Computed values

[PET-OMat-S (machine-learned potential)] Mn2TiS4 (Cm), +1.6% biaxial strain in the (001) plane: strain energy = 1.962 meV atom⁻¹, average of the two in-plane principal stresses (tension taken as positive) = 1.200 GPa
[DFT (PBEsol)] Zr8Ir5RhNi2 (Cm): average volume per atom = 17.5 Å³ per atom